DFT results

PBEsol run on pyrite-type PtP2 (space group Pa-3), +3% biaxial strain in the (001) plane finished: electron band mass = 0.20 m₀
r2SCAN run on ordered Ba0.5Ca0.5Hf0.5Zr0.5O3 (space group I-4, #82), +1% biaxial strain in the (100) plane, other dimensions held finished: electron band mass = 1.17 m₀
PBE+D3(BJ) run on 3C-SiC, -0.5% uniaxial strain along [001] (remark: doubtful: the result may have an error that comes from the set-up or the analysis) finished: electron band mass = 0.30 m₀ [experimental value: unstrained SiC (zincblende, F-43m): electron mass = 0.31 m_e]
PBE run on Sb2SeTe2, two-dimensional (2D) nanosheet finished: electron band mass = 0.10 m₀
PBE run on ordered Sn0.25Ge0.75Se (space group Cc, #9) finished: electron band mass = 0.21 m₀
rev-vdW-DF2 run on B6N5P (space group Amm2) finished: electron band mass = 0.43 m₀
LDA run on ordered Hf0.5Ti0.5Br4 (space group P2, #3) (remark: doubtful) finished: electron band mass = 3.14 m₀
PBE+D3 run on ordered GaSe0.75S0.25 (space group P3m1, #156), +1% biaxial strain in the (0001) plane finished: electron band mass = 0.12 m₀
PBE run on Zr5SiN8 (space group I-4, #82) finished: electron band mass = 1.88 m₀
vdW-DF-C09 run on Ge3SnZr2O9 (space group Cmmm), at 12 GPa finished: electron band mass = 0.37 m₀
LDA run on ordered In0.75Ga0.25Se0.75S0.25 (space group P3m1, #156) finished: electron band mass = 0.08 m₀
rev-vdW-DF2 run on ordered MoSe1.25S0.75 (space group Cm, #8), +1% uniaxial strain along [010], other dimensions held (remark: doubtful) finished: electron band mass = 0.67 m₀
LDA run on Sc2Ba3O5F2 (space group I4/mmm, #139) finished: electron band mass = 0.63 m₀
PBE run on Li4TeO5 (space group P-1), -3% biaxial strain in the (010) plane finished: electron band mass = 0.68 m₀
LDA run on ordered GeS0.5Se0.25Te0.25 (space group Pm, #6), +1% biaxial strain in the (001) plane finished: electron band mass = 0.24 m₀
PBE run on SnSi5C6 (space group P3m1, #156), at 1.5 GPa finished: electron band mass = 0.41 m₀
PBEsol run on AlGa6P2As5 (space group R3m, #160), -1% uniaxial strain along [0001] finished: electron band mass = 0.07 m₀
PBEsol run on ordered Ga0.5Al0.5Sb0.75As0.25 (space group Fmm2, #42) (remark: doubtful: the gap is so narrow that the bands may be inverted) finished: electron band mass = 0.11 m₀
PBE run on CuGaSSe (space group Cc), at 2 GPa finished: electron band mass = 0.10 m₀
PBE run on Cd2ZnS3 (space group C2), +1% biaxial strain in the (001) plane finished: electron band mass = 0.14 m₀
LDA run on InSc2YN4 (space group R3m, #160), -3.6% biaxial strain in the (0001) plane, other dimensions held finished: electron band mass = 0.36 m₀
PBE run on ScInAlN3 (space group P3m1) finished: electron band mass = 0.55 m₀
WC run on ordered Mg0.5Zn0.5O (space group R-3m, #166), +1% biaxial strain in the (0001) plane finished: electron band mass = 0.25 m₀
PBE run on ordered Mg0.5Cd0.5SnO3 (space group R3, #146), at 16 GPa finished: electron band mass = 0.25 m₀